First-principles data

Crystal; Case; Theory; Remark; Result
interstitial Li in fluorinated silica glass (SiOF) containing 7% F; charge +1, Fermi level at mid-gap, mean over cells' lowest sites; r²SCAN+rVV10 on r²SCAN geometries; "not checked against measurements; the glass is a bond-switching model"; "solution energy relative to bulk Li -2.01 eV; dissolution energy with respect to a free Li atom -3.64 eV"
the reaction SiH* → H* + Si* on Ir(111); -; harmonic transition-state theory on rev-vdW-DF2; "this method missed its lab check on barriers; the saddle is mainly another motion than the bond's breaking"; "log10(k1/s⁻¹), forward step, T = 200 °C 6.1; log10(k1/s⁻¹), forward step, T = 300 °C 7.3; log10(k1/s⁻¹), forward step, T = 400 °C 8.2; log10 of the reverse rate constant in s⁻¹ at 300 °C, per site at unit coverages 7.0"